Task: estimate the PBE result for GaAlSc2InYN6 [#5].
Answer: theoretical bandgap energy 1.69 eV

Q: What does r2SCAN give for In10Ta3Hf9 [#12] (remark: doubtful: it includes the strain energy of another functional's geometry)?
A: The formation energy per atom is -0.14 eV per atom.